Calculated properties

Formula & Space group & System & Functional & Average electron effective mass [mₑ] \\
\hline
wurtzite aluminum nitride & - & -3% strain applied along the [1-100] axis & GGA-PBEsol & 0.30 \\
trigonal InN3ScY & P3m1 & - & GGA-PBEsol & 0.47 \\
LiInO2 & I41/amd & +2% biaxial strain in the (001) plane & PBE+D3 & 0.30 \\
hexagonal lanthanum oxysulfide & - & - & PW91 & 0.97 \\